Computed values

revTPSS run on NbSi4C5 in No. 119, +1% uniaxial strain along [001] finished: density of states within about 0.2 eV of the Fermi level = 0.268 states/eV per atom